Calculated properties

amorphous Si3N4 film surface with NH2 and NH site densities of 4.3 and 4.3 nm⁻², respectively, reaction [C11H19O2]* + Mo(CO)6 → [C11H19O2]Mo(CO)5* + CO at a full inhibitor layer of 2,2,6,6-tetramethyl-3,5-heptanedione (enol) (bound by Hthd + NH2* → C11H19O2* + NH3; 1.7 per nm²), less one molecule per cell,, 1.16 nm² cell, gas at 10 Pa
functional: transition-state theory on rev-vdW-DF2//r²SCAN+rVV10
remark: not checked against measurements; its edge-sharing tetrahedra may be unusually reactive; one patch of a glass that a learned potential made; the reference layer relaxed to a lower form; the slab has a lower form; with estimated vibrations
log10 of the forward rate constant from the adsorbed state (s⁻¹) at 250 °C: -3.3

the reaction SiIOH* → SiOH* + I* on Si-terminated hexagonal MoSi2(10-11)
functional: harmonic transition-state theory on RPBE//rev-vdW-DF2
remark: the saddle has no imaginary mode on a rigid slab; the barrier may be too low, as DFT didn't follow the whole path
log₁₀ of the forward rate constant kf (s⁻¹) at 200 °C: 10.4
log₁₀ of the forward rate constant kf (s⁻¹) at 300 °C: 11.0
log₁₀ of the forward rate constant kf (s⁻¹) at 400 °C: 11.4

oxygen vacancy in amorphous indium–gallium–zinc oxide (In:Ga:Zn atomic ratio 1:3:6), mean over 11 sites with 1 Ga + 3 Zn around the O site
functional: DFT-HSE06
remark: a learned potential made the glass; not checked against measurements
smallest single-jump barrier for the vacancy to move, charge +2: 0.72 eV

MgCl2(10-14) surface, reaction Mg* + 2 Cl* + 2 C2H6(g) → Mg vacancy + Mg(C2H5)2(g) + 2 HCl(g) at a top Mg atom (originally bonded to 5 Cl), 1.56 nm² cell
functional: rev-vdW-DF2//r²SCAN+rVV10
remark: r2SCAN+rVV10 missed its lab check on which materials etch
overall reaction energy per atom removed: 7.77 eV

the reaction Ta((CH3)3CN)* → Ta(CH3C(CH2)(CH3)N)* + H* on N-terminated ε-TaN(10-11)
functional: optB88-vdW//rev-vdW-DF2
remark: this method puts whole depositions too far uphill
reaction energy for separately adsorbed reactants and products: -0.91 eV

non-crystalline InGaZnO4, O atom (bonded to 3 In and 1 Zn; 3.17 Å from the defect) at an O vacancy holding two H (charge 0; as two H on metals; the missing O was bonded to 2 In and 1 Zn; nearest metals In at 2.0 Å, In at 2.4 Å, Zn at 3.2 Å, Ga at 3.3 Å and Ga at 3.6 Å)
functional: DFT-r2SCAN
remark: such values missed their lab check; a learned potential made the glass
C_Q (e²qQ/h) of ¹⁷O: -2.12 MHz
electric field gradient asymmetry parameter: 0.14

gas-phase abstraction from InCl3 by atomic hydrogen to form InCl2 and HCl
functional: ωB97X-D3(BJ)
R_In–Cl (reacting bond in reactant 1): 2.28 Å
Mayer bond index for the In-Cl bond that reacts in the first reactant: 1.06
Hirshfeld charge of In in the first reactant: 0.67 e

O interstitial in amorphous In2O3, at a site where it rests at charge 0 as a peroxide ion, with O bonded to In at 2.13 Å, In at 2.21 Å, and O bonded to In at 2.18 Å, In at 2.28 Å, Fermi level at the conduction band minimum, against ½O2
functional: HISS
remark: a learned potential made the glass; not checked against measurements, and a related check on crystals missed; a single hole may be bound too weakly; one site in one model
defect formation energy, q = -1: 0.26 eV

hexagonal Cd2Ca (space group #194), r2SCAN structure
functional: LAK + Boltzmann transport with a constant mean free path
remark: not checked against measurements
[ρ(B) − ρ(0)]/ρ(0) (orbital, B ⊥ J, mean of three axes, Bλ = 100 T nm): 4.6 %
[ρ(B) − ρ(0)]/ρ(0) (orbital, B ⊥ J, mean of three axes, Bλ = 1000 T nm): 82 %
orbital Δρ∥/ρ0 averaged over three axes at Bℓ = 100 T·nm: 2.0 %
orbital Δρ∥/ρ0 averaged over three axes at Bℓ = 1000 T·nm: 24 %

aqueous cleavage of the Si-N bond of Si(NH2)3-NHSiH3 (a cluster model of silicon nitride) by water (helped by NH4⁺), 3 further explicit waters, etchant at 1 mol/L, associative path
functional: r²SCAN-D4/SMD//B3LYP-D4
remark: this method missed its lab check; probably overstates the barrier, as another protonated group would leave first; ωB97M-V's Si-N barriers are far below those from measured etch rates
largest free energy barrier at 25 °C measured from the reactants or any preceding minimum: 39.1 kJ mol⁻¹
log10 of the reaction rate per bond in 1/s from the Eyring equation at 25 °C with 1 M etchant: 5.9

single Ru adatom on the W_0.75Ni_0.25 top layer of W(110)
functional: RPBE
remark: not checked against measurements; the added element's arrangement is assumed
surface migration energy by the hopping mechanism, easiest direction: 0.903 eV
exchange diffusion barrier with a surface atom: 1.298 eV

F substituting for O at a (11-20)-oriented 180° domain wall in R3c LiNbO3, the Y wall, charge +1, defect at (0.25, 0.625, 0.875) of the non-polar parent's rhombohedral cell, one defect per 82 Å² of wall
functional: LDA on r²SCAN+rVV10 geometries
remark: not checked against measurements
clean-wall barrier for an equal wall area: 0.141 eV

gas-phase dissociative ionization e⁻ + MnMe(CO)2 → MnMe(CO) + CO⁺ + 2 e⁻
functional: r²SCAN-D4//ωB97X-D3(BJ)
remark: not checked against measurements; a structure keeps a stray imaginary mode
thermochemical threshold at 0 K: 14.66 eV

Ru_6 cluster supported on bare rutile TiO2(110), lowest form found, unreacted with the surface
functional: HSE06+D3(BJ)//r²SCAN+rVV10
remark: the same calculation in r2SCAN+rVV10 missed its lab check; depends on the slab's thickness
island binding energy per atom with respect to well-separated adatoms (> 0 if bound): 1.36 eV
E_bind per atom, free-atom reference (positive = stable): 3.69 eV
E_4 + E_2 − EN (adsorbed clusters, N the total number of atoms): 2.19 eV

amorphous InGaZnO_x (In/Ga/Zn molar ratio 1/2/1), O atom (neighbours Ga at 1.87 Å (which has 5 O), Zn at 1.97 Å (3 O), Zn at 2.04 Å (4 O), In at 2.40 Å (6 O); 2.4 Å from the defect) at an O vacancy (charge 0; the missing O was bonded to 1 Ga and 3 Zn; nearest metals Zn at 1.5 Å, Zn at 1.6 Å, Zn at 1.6 Å, Ga at 2.7 Å and In at 3.5 Å)
functional: DFT-r2SCAN
remark: such values missed their lab check; a learned potential made the glass
C_Q (e²qQ/h) of ¹⁷O: 2.90 MHz
electric field gradient asymmetry parameter: 0.23

neutral Mo atom interacting with a neutral Bi atom in vacuum, lowest electronic state found, relative to the separate atoms
functional: scalar-relativistic LDA
remark: not checked against measurements; lacks spin-orbit coupling, which matters here
interaction energy ΔE_int at 2 Å: 1.090 eV
interaction energy ΔE_int at 2.2 Å: -2.013 eV
interaction energy ΔE_int at 2.4 Å: -2.978 eV

amorphous InGaZnO_x (In/Ga/Zn molar ratio 3/1/1), In atom (bonded to 5 O at 2.01 to 2.33 Å), defect-free, quenched sample 4
functional: DFT-r2SCAN
remark: such values missed their lab check, which had only other elements; a learned potential made the glass
quadrupole coupling constant C_Q of ¹¹⁵In: -351 MHz
electric field gradient asymmetry parameter: 0.39

H2O2-induced oxidation in water of the Ga–As linkage in a Ga(OH)2(H2O)–AsH2 cluster representing GaAs, no further explicit waters, etchant at 1 mol/L, multistep oxidation
functional: r²SCAN-D4/SMD//B3LYP-D4
remark: this method missed its lab check; the change with temperature is unreliable; B3LYP-D4 and ωB97M-V disagree, so the saddle may be misplaced; the metal has fewer neighbors than in many solids, so may react far more easily than its film; the metal may hold too few waters; ωB97M-V's barriers on metals are below measured ones
log10 of the reaction rate per bond in 1/s from the Eyring equation at 80 °C with 1 M etchant: 1.8

cubic boron nitride (space group #216), O–O complex (O_N–O_N), charge 0, atom: O with 3 B at 1.47 to 1.49 Å, part of the defect
functional: PBEsol ΔSCF on r²SCAN geometries
remark: such values missed their lab check
O 1s BE shift referenced to the oxygen-on-nitrogen defect with charge +1: -2.10 eV

cubic rhodium aluminide (space group #221), aluminum atoms randomly occupying rhodium lattice sites, 6.1 per 100 lattice sites, or 12% of the Rh sites, atoms at rest, averaged over directions
functional: LDA + Kubo-Greenwood on PBEsol geometries
remark: not checked against measurements
residual resistivity ρ0: 95.0 μΩ-cm
residual electrical resistivity normalized by defect concentration: 15 μΩ cm per % of sites

SrTiO3 (perovskite, 4 f.u. cell, 1 Ba in place of Sr), (001) film at 0% biaxial strain, space group Pm, pseudocubic axes a ≤ b
functional: DFT (LDA)
remark: the same calculation in PBEsol on the r2SCAN+rVV10 structure missed its lab check; for one orientation of the dopants; its symmetry isn't settled
a-axis high-frequency permittivity ε∞: 6.32
clamped-ion permittivity along the b axis: 6.32
high-frequency dielectric constant along c: 6.35

gaseous TiCl(NH2)3⁻, doublet, anion of: triamidochlorotitanium
functional: ωB97X-D3(BJ)
Hirshfeld charge on Ti: 0.32 e
Hirshfeld charge on Cl: -0.42 e
algebraically smallest sum of Hirshfeld atomic charges over one amido ligand: -0.31 e
highest net Hirshfeld charge of any amide (NH2) ligand: -0.29 e
Hirshfeld spin on Ti: 0.90
Hirshfeld spin on Cl: 0.03

vacancy-compensated Pb-doped Pca2₁ HfO2, Pb on 3.12% of cation sites and vacancies on 1.56% of O sites, stress-free, one quasi-random Hf31PbO63 cell
functional: r²SCAN+rVV10
average Bader charge of Pb: 1.36 e
average Bader charge of Hf: 2.73 e
average Bader charge of O: -1.36 e

the Σ9 (771)/(-5-57)[1-10] asymmetric tilt grain boundary in fcc Ir
functional: DFT-r2SCAN
remark: this method missed its lab check
grain boundary formation energy: 1.435 J/m2
excess volume per unit area: 0.30 Å

HCOOH* → HCOO* + H* on ethylbenzene-precovered Mo(110) (1.7 molecules/nm²), 1.75 nm² cell, PhEt: ethylbenzene
functional: r²SCAN+rVV10//rev-vdW-DF2
remark: the same calculation in rev-vdW-DF2 missed its lab check on clean surfaces' barriers; the search may have missed a lower arrangement of the layer
barrier height from the adsorbed reactant to the transition state: 0.55 eV
reverse barrier referenced to the products adsorbed separately: 1.89 eV

gas-phase reaction Ti(N(CH3)2)4 + cyclo[CH2SiH2CH2SiH2] → Ti(CH2SiH2CH2SiH2N(CH3)2)(N(CH3)2)3, second reactant: a molecular model of a carbosilane ring of two Si; surface modeled: a low-k organosilicate
functional: PW6B95-D3(BJ)//ωB97X-D3(BJ)
remark: not checked against measurements; another of the model's groups binds in the highest saddle, which may lie too low
298 K activation enthalpy for the singlet channel measured from the separated-reactant asymptote: 45.5 kJ mol⁻¹

Si2Cl6/PtSi(011), Si-terminated, axes b < a < c
functional: detailed balance with unit sticking on optB88-vdW//rev-vdW-DF2
remark: the same calculation in rev-vdW-DF2 missed its lab check on binding energies
log10 of the thermal desorption rate constant k_des in s⁻¹ at 200 °C: 10.4
log10 of the thermal desorption rate constant k_des in s⁻¹ at 300 °C: 11.4
log10 of the thermal desorption rate constant k_des in s⁻¹ at 400 °C: 12.1

amorphous InGaZnO_x (In/Ga/Zn molar ratio 2/2/1), random atom, defect-free
functional: HSE06 ΔSCF on r²SCAN geometries
remark: not checked against measurements; a learned potential made the glass
mean O 1s binding-energy shift of the 4 sites coordinated by 3 In and 1 Ga, referenced to the mean for O in the defect-free film: 0.25 eV
mean O 1s binding-energy shift of the 6 sites coordinated by 3 In and 1 Zn, referenced to the mean for O in the defect-free film: -0.02 eV
mean O 1s binding-energy shift of the 13 sites coordinated by 1 In and 2 Ga, referenced to the mean for O in the defect-free film: 0.37 eV
O 1s core-level shift (CLS) averaged over the 3 sites with 1 In, 2 Ga and 1 Zn as bonded neighbours, referenced to the mean O binding energy in the defect-free film: 0.43 eV
O 1s core-level shift (CLS) averaged over the 8 sites with 1 In, 1 Ga and 1 Zn as bonded neighbours, referenced to the mean O binding energy in the defect-free film: -0.36 eV
O 1s core-level shift (CLS) averaged over the 3 sites with 1 In, 1 Ga and 2 Zn as bonded neighbours, referenced to the mean O binding energy in the defect-free film: 0.62 eV

Y_W–V_S complex in free-standing monolayer 2H-WS2
functional: rev-vdW-DF2
remark: such values missed their lab check
(+/0) donor level above the valence band: -0.09 eV
(+/0) donor level below the conduction band: 1.96 eV
ε(+1/0) vs. vacuum: -6.02 eV
(0/−) acceptor level above the valence band: 0.75 eV
(0/−) acceptor level below the conduction band: 1.11 eV
ε(0/-1) vs. vacuum: -5.17 eV

the gas-phase dissociation EtNH2 → CH2NH2 + CH3, parent molecule: ethylamine
functional: r²SCAN-D4//ωB97X-D3(BJ)
remark: not checked against measurements
0 K bond dissociation energy: 3.12 eV

the aqueous cleavage of the Si-H bond of Si(OSiH3)3-H (a cluster model of silicon's native oxide) by OH⁻ with N(CH3)4⁺, 3 further explicit waters, etchant at 1 mol/L, its parts already together, associative path
functional: PBE0-D3(BJ)/SMD//B3LYP-D4
remark: this method missed its lab check; the change with temperature is unreliable
per-bond log10 TST rate (rate in s⁻¹) for 1 M preassociated etchant at T = 80 °C: 3.7

AlH3(NMe3) adsorbed on Ru(0001), with a full layer of H in fcc hollows, coverage 0.99 per nm², intact
functional: r²SCAN+rVV10
net QTAIM charge of the adsorbate: 0.66 e
change in work function on adsorption (ΔΦ): -1.77 eV